First-principles data

LaRhPF (space group P4/nmm) by HSE06 -> density of states within about 0.2 eV of the Fermi level 0.168 states/eV per atom
Ag2PdSn (space group P-6m2), (11-20) slab, film 7.5 angstroms in thickness by PBEsol (remark: doubtful) -> density of states within about 0.2 eV of the Fermi level 0.481 states/eV per atom
MnFe6Ge6 (space group P6/mmm), (10-11) surface, 7.5 Å film by PBEsol -> density of states within about 0.2 eV of the Fermi level 0.935 states/eV per atom, spin polarisation near the Fermi level -19.44 %, largest spin moment on one atom 3.349 μB
Ta2W4Mo (space group Cm), (010) slab, film 11.2 angstroms in thickness by MGGAC -> density of states within about 0.2 eV of the Fermi level 0.549 states/eV per atom